TmIn (Pm-3m) | DFT-r2SCAN | absorption of a small sphere in water (400 to 700 nm) 13 μm²/μm³ | absorption of a small sphere in water (700 to 1350 nm) 3.6 μm²/μm³
VCrAl (P3m1) | DFT-r2SCAN | absorption of a small sphere in water (400 to 700 nm) 9.6 μm²/μm³ | absorption of a small sphere in water (700 to 1350 nm) 4.9 μm²/μm³
Sr2MgAg4Sn3 (P-4m2) | DFT-r2SCAN | absorption of a small sphere in water (400 to 700 nm) 24 μm²/μm³ | absorption of a small sphere in water (700 to 1350 nm) 7.0 μm²/μm³
Sr4Zn2In (R-3m) | DFT-r2SCAN | absorption of a small sphere in water (400 to 700 nm) 40 μm²/μm³ | absorption of a small sphere in water (700 to 1350 nm) 5.8 μm²/μm³
Ir5Sn6Bi (I4mm) | DFT-r2SCAN | absorption of a small sphere in water (400 to 700 nm) 10 μm²/μm³ | absorption of a small sphere in water (700 to 1350 nm) 3.0 μm²/μm³
AgRh2Se4 (Fd-3m) | DFT-r2SCAN | absorption of a small sphere in water (400 to 700 nm) 14 μm²/μm³ | absorption of a small sphere in water (700 to 1350 nm) 4.5 μm²/μm³
CrMn2Pt (P4/mmm) | DFT-r2SCAN | absorption of a small sphere in water (400 to 700 nm) 12 μm²/μm³ | absorption of a small sphere in water (700 to 1350 nm) 3.3 μm²/μm³
AuInSn (F-43m) | DFT-r2SCAN | absorption of a small sphere in water (400 to 700 nm) 11 μm²/μm³ | absorption of a small sphere in water (700 to 1350 nm) 3.8 μm²/μm³